First-principles data

When neutral Va(K) (12-fold site) in NiK3O2 (P42/mnm, tetragonal) (supercell of 24 atoms) is calculated with r²SCAN, the calculated widest gap near the Fermi level is 0.693 eV and the calculated gap between filled and empty levels is 0.026 eV.
When CuYO3 (Pbcm, orthorhombic) is calculated with r²SCAN+rVV10, the calculated widest gap near the Fermi level is 1.362 eV and the calculated gap between filled and empty levels is 1.362 eV.
We ran HSE06 on CoHfSr4O8 (Cmmm, orthorhombic) and found that its calculated widest gap near the Fermi level is 2.851 eV, its calculated gap between filled and empty levels is 2.851 eV and its largest spin moment on one atom is 1.011 μB.
We ran HSE06 on neutral S(Sn) (site 1 of 2) in SnPbSSe (Cm, monoclinic) (supercell of 36 atoms) and found that its calculated widest gap near the Fermi level is 0.478 eV and its calculated gap between filled and empty levels is 0.000 eV.
When Ge substituting for B in BaBOF3 (P21/c) (1 in 8) is calculated with HSE06, the calculated widest gap near the Fermi level is 2.877 eV, the calculated gap between filled and empty levels is 2.417 eV, the net spin moment of the cell is 1 μB and the largest spin moment on one atom is 0.168 μB.
We ran HISS on a vanadium-for-Zn substitution in Zn2Hg2SeTe3 (P-4m2, tetragonal) (substitution level 1/8) and found that its calculated widest gap near the Fermi level is 0.803 eV, its calculated gap between filled and empty levels is 0.803 eV, its net spin moment of the cell is 3 μB and its largest spin moment on one atom is 2.641 μB.
When NbAg2LiSe4 (P-42m, tetragonal) is calculated with HSE12, the calculated widest gap near the Fermi level is 2.332 eV and the calculated gap between filled and empty levels is 2.332 eV.
When a neutral Y vacancy in YAgHfS4 (Imma) (28-atom cell) is calculated with PBEsol, the calculated widest gap near the Fermi level is 0.620 eV and the calculated gap between filled and empty levels is 0.000 eV.
When Fe substituting for Zn in chalcopyrite ZnSnAs2 (I-42d) (1 in 8) is calculated with HSE06, the calculated widest gap near the Fermi level is 0.651 eV, the calculated gap between filled and empty levels is 0.651 eV, the net spin moment of the cell is 4 μB and the largest spin moment on one atom is 3.457 μB. Experimentally, undoped ZnSnAs2 (I-42d) has a band gap of 0.7 eV.
We ran HSE06 on neutral Va(Mg) in Cd4Mg2S3Se3 (P2/m, monoclinic) (supercell of 24 atoms) and found that its calculated widest gap near the Fermi level is 0.722 eV and its calculated gap between filled and empty levels is 0.000 eV.
When RbKMgCl4 (I4mm) is calculated with vdW-DF-cx, the calculated widest gap near the Fermi level is 4.990 eV and the calculated gap between filled and empty levels is 4.990 eV.
We ran PBEsol on TlMgCsF4 (I4mm, tetragonal) and found that its calculated widest gap near the Fermi level is 4.221 eV and its calculated gap between filled and empty levels is 4.221 eV.
We ran HSE06 on Mn(Zr) in tetragonal ZrO2 (substitution level 1/8) and found that its calculated widest gap near the Fermi level is 3.471 eV, its calculated gap between filled and empty levels is 3.471 eV, its net spin moment of the cell is 3 μB and its largest spin moment on one atom is 2.813 μB. In the lab, undoped ZrO2 (tetragonal, P42/nmc) shows a band gap of 5.8 eV.
We ran HSE06 on In2Ga3Al3Sb8 (P1) and found that its calculated widest gap near the Fermi level is 0.770 eV and its calculated gap between filled and empty levels is 0.770 eV.
When Bi(Sn) in SnHfS4 (C2/m, monoclinic) (substitution level 1/6) is calculated with r²SCAN+D3(BJ), the calculated widest gap near the Fermi level is 0.869 eV and the calculated gap between filled and empty levels is 0.000 eV.
We ran HISS+SOC on Ba2Nb2O7 (C2/m) and found that its calculated widest gap near the Fermi level is 6.610 eV and its calculated gap between filled and empty levels is 6.610 eV.
We ran r²SCAN+D3(BJ)-ATM on In substituting for Ge in Be2Ge2PAs3 (C2) (12.5% In) and found that its calculated widest gap near the Fermi level is 0.754 eV and its calculated gap between filled and empty levels is 0.000 eV.
When neutral Va(S) (site 2 of 3) in YSrBS4 (P21/m, monoclinic) (supercell of 28 atoms) is calculated with HSE06 (remark: doubtful), the calculated widest gap near the Fermi level is 1.365 eV.
When neutral Va(O) (site 5 of 8) in Ga2Cd3GeO8 (Cm, monoclinic) (supercell of 28 atoms) is calculated with HSE06, the calculated widest gap near the Fermi level is 1.875 eV and the calculated gap between filled and empty levels is 1.875 eV.
When VNi2PO7 (Cm, monoclinic) is calculated with GW (G0W0 from r²SCAN), the calculated widest gap near the Fermi level is 3.523 eV and the calculated gap between filled and empty levels is 3.523 eV.
We ran rVV10 on a neutral I vacancy (site 1 of 6) in InAlI4 (P21/m) (24-atom cell) (remark: doubtful) and found that its calculated widest gap near the Fermi level is 0.967 eV.
We ran PBEsol0 on V4Sr6AsO15 (R3m, rhombohedral) and found that its calculated widest gap near the Fermi level is 2.008 eV, its calculated gap between filled and empty levels is 0.000 eV and its largest spin moment on one atom is 0.382 μB.
When a neutral Cu-on-S antisite (next to 2 Cu, 1 Ga and 1 Mn) in CuMnGaS3 (P1) (36-atom cell) is calculated with HSE06 (remark: doubtful), the calculated widest gap near the Fermi level is 1.057 eV.
When Se(Te) (site 1 of 6) in Bi2ScSbTe6 (Pm, monoclinic) (substitution level 1/24) is calculated with DD-RSH-CAM, the calculated widest gap near the Fermi level is 0.921 eV and the calculated gap between filled and empty levels is 0.921 eV.